Simulation summary

r²SCAN run on V3Ru (space group Pm-3n) finished: calculated electronic band gap = 0.0 eV
N12-SX run on SnIn3 (space group Pm-3m) finished: calculated electronic band gap = 0.0 eV [expt.: SnIn3 (I4/mmm): band gap = 0 eV (a metal, no gap)]
HSE06 run on MnCd2I6 (space group P-31m) finished: calculated electronic band gap = 3.0 eV
SCAN+rVV10 run on K2ScO6Cl (space group Fm-3m) finished: calculated electronic band gap = 0.8 eV
HSE06 run on Au4TeSe5 (space group I4/m) finished: calculated electronic band gap = 0.0 eV
HSE06 run on BaMg2SbBi (space group P3m1) finished: calculated electronic band gap = 1.3 eV
HSEsol run on CuSrF4 (space group I4/mcm) finished: calculated electronic band gap = 5.1 eV
HSE06 run on Ga3InSb4 (space group Pmm2) finished: calculated electronic band gap = 0.5 eV [expt.: Ga0.75In0.25Sb (alloy, F-43m): band gap = 0.5 eV (polycrystal, 300 K, electrical and optical)]
DD-RSH-CAM+SOC run on Zn2TeSe (space group Cm), +0.8% biaxial strain in the (001) plane finished: calculated electronic band gap = 2.3 eV [expt.: unstrained ZnSe0.5Te0.5 (alloy, F-43m): band gap = 2.12 eV]
HSE12s run on CuPt-ordered GaAlAs2 (space group R3m), -1.5% biaxial strain in the (0001) plane finished: calculated electronic band gap = 1.9 eV
HSE06 run on CuSrP (space group P6_3/mmc) (remark: doubtful) finished: calculated electronic band gap = 0.7 eV
r²SCAN run on Cd5STe4 (space group I-4) finished: calculated electronic band gap = 1.2 eV